Calculated properties

r2SCAN on r2SCAN+rVV10 geometries run on 8-cation-layer unsupported (100) slab of anatase TiO2 (space group I41/amd), 2×1 cell, with 4 × (O replaced by 2 F) on each face per 72 Å² cell (remark: not checked against measurements) finished: surface formation energy (mean of both faces, relative to the crystal and free HF and H2O at 0 K) = -0.62 J/m^2, ΔE_rxn per O exchanged for 2 F (clean-slab reference, HF consumed, H2O formed, negative if favored) = -1.576 eV, absolute vacuum-level difference between the two surfaces = 0.00 eV
r2SCAN+rVV10 run on substrate-free HfO2 film with a thickness of 3 cation layers, cut parallel to the (001) plane of the polar Pca21 crystal, polar c axis, F⁻ adsorption on the positive face and F-for-O substitution on the negative face, 1 of each per 26 Å² surface cell (remark: not checked against measurements) finished: surface formation energy (mean of both faces, relative to the crystal and free HF and H2O at 0 K) = 1.35 J/m^2, energy with respect to the bulk monoclinic (P21/c) phase and isolated HF and H2O molecules at 0 K = 783.1 meV per cation, bulk energy of the parent phase with respect to monoclinic P21/c bulk = 44.8 meV per cation, ΔE_rxn per surface charge pair for bare slab + HF → modified slab + H2O = -4.381 eV, vacuum level offset ΔE_vac (positive polar face minus negative polar face) = -1.37 eV, ionisation potential shift relative to the clean slab (measured from the bulk valence band maximum, averaged over the two faces) = -0.08 eV
LDA on r2SCAN+rVV10 geometries run on a free-standing (110) film of 10 cation layers cut from rock salt (Fm-3m) MgO, 2×2 cell, with 3 H2O taken up on each face per 50 Å² cell (remark: the same calculation in r2SCAN+rVV10 missed its lab check) finished: surface formation energy (mean of both faces, relative to the crystal and free H2O at 0 K) = 0.07 J/m^2, binding energy per adsorbed H2O relative to the pristine film (negative for favorable binding) = -2.563 eV
HSE06 on r2SCAN+rVV10 geometries run on free-standing (001) slab of monoclinic (P21/c) Hf0.5Zr0.5O2 with 2 cation layers, hafnium planes alternating with zirconium planes, each surface having 2 oxygen atom(s) per 27 Å² cell replaced with 2 fluorine atoms apiece (remark: not checked against measurements) finished: surface formation energy (mean of both faces, relative to the crystal and free HF and H2O at 0 K) = -0.98 J/m^2, energy with respect to the bulk monoclinic (P21/c) phase and isolated HF and H2O molecules at 0 K = -817.1 meV per cation, bulk energy of the parent phase with respect to monoclinic P21/c bulk = 0.1 meV per cation, ΔE_rxn per O exchanged for 2 F (clean-slab reference, HF consumed, H2O formed, negative if favored) = -2.286 eV, absolute vacuum-level difference between the two surfaces = 0.09 eV, ionisation potential shift relative to the clean slab (measured from the bulk valence band maximum, averaged over the two faces) = 2.54 eV